DFT results

Q: What does DFT (r2SCAN) give for Ba2GeSiZn2 (P-6m2)?
A: The V/N is 27.3 Å3/atom.

Task: estimate the DFT (r2SCAN) result for EuLaO7Zr2 (Imma).
Answer: V/N 14.0 Å3/atom

Q: What does r²SCAN+rVV10 give for CsPbS2Tl (C2/m)?
A: The V/N is 34.0 Å3/atom.

Task: estimate the DFT (r2SCAN) result for Fe4V3Zn (R-3m).
Answer: V/N 12.6 Å3/atom

Q: What does DFT (r2SCAN) give for Co4Ge3InLa2 (P-4m2)?
A: The V/N is 18.4 Å3/atom.

Q: What does DFT (r2SCAN) give for YPt9In2 (P4/mmm)?
A: The V/N is 16.5 Å3/atom.

Q: What does r²SCAN+rVV10 give for LiMnIn4Se8 (R3m)?
A: The V/N is 24.8 Å3/atom.

Task: estimate the DFT (r2SCAN) result for KO2Pt (Cmcm).
Answer: V/N 19.3 Å3/atom

Task: estimate the r²SCAN+rVV10 result for C24H30N6O6S4 (P-1).
Answer: V/N 9.8 Å3/atom

Q: What does r²SCAN+U give for Cs2KO5Pu (Immm)?
A: The V/N is 20.8 Å3/atom.

Q: What does DFT (r2SCAN) give for KLiO3Pb (P21/m)?
A: The V/N is 15.0 Å3/atom.

Task: estimate the r²SCAN+rVV10 result for CeP2S6 (P42/m).
Answer: V/N 25.4 Å3/atom

Task: estimate the DFT (r2SCAN) result for FeP2Ta (Pnma).
Answer: V/N 13.9 Å3/atom

Q: What does r²SCAN+rVV10 give for Cl6PaTl (C2/m)?
A: The V/N is 30.2 Å3/atom.

Q: What does DFT (r2SCAN) give for CuInPdZn (F-43m)?
A: The V/N is 15.2 Å3/atom.

Task: estimate the DFT (r2SCAN) result for SrGeOsO6 (C2).
Answer: V/N 13.4 Å3/atom

Task: estimate the r²SCAN+rVV10 result for Ba2YGaS5 (Cmc21).
Answer: V/N 26.0 Å3/atom

Q: What does r²SCAN+rVV10 give for SnTe5 (P2/m)?
A: The V/N is 32.2 Å3/atom.

Task: estimate the DFT (r2SCAN) result for CdO6Pb2Pu (C2/m).
Answer: V/N 15.5 Å3/atom

Task: estimate the DFT (r2SCAN) result for Co2CuZr (P4/mmm).
Answer: V/N 13.1 Å3/atom

Q: What does r²SCAN+rVV10 give for Ba12NP6 (R-3)?
A: The V/N is 37.6 Å3/atom.

Q: What does r²SCAN+rVV10 give for Fr3KSe2 (P-4m2)?
A: The V/N is 48.3 Å3/atom.

Task: estimate the r²SCAN+rVV10 result for Cs2NpTe3 (Cmcm).
Answer: V/N 46.8 Å3/atom

Task: estimate the r²SCAN+U result for Cl8KNpSr2 (P2/m).
Answer: V/N 33.2 Å3/atom

Task: estimate the r²SCAN+rVV10 result for Cl5CoLa4 (C2/m).
Answer: V/N 25.7 Å3/atom

Q: What does DFT (r2SCAN) give for AgHfMo (P4/nmm)?
A: The V/N is 17.8 Å3/atom.

Q: What does DFT (r2SCAN) give for BLaRh2Zn2 (P4/mmm)?
A: The V/N is 16.4 Å3/atom.

Task: estimate the r²SCAN+rVV10 result for Br2CsF (P4/mmm).
Answer: V/N 32.2 Å3/atom

Q: What does DFT (r2SCAN) give for CaPd3S4 (Pm-3n)?
A: The V/N is 18.5 Å3/atom.

Q: What does DFT (r2SCAN) give for Y3AgGa2 (P-3m1)?
A: The V/N is 23.2 Å3/atom.

Q: What does DFT (r2SCAN) give for La5Rh3 (P-1)?
A: The V/N is 28.6 Å3/atom.

Task: estimate the DFT (r2SCAN) result for Au3Ba2Ge4Sn (P-4m2).
Answer: V/N 23.6 Å3/atom